Crystal & Space group & Method & Specific surface energy [J/m2] \\
\hline
CuKrBr(103) surface & P4/nmm & r2SCAN+D4 & 0.12 \\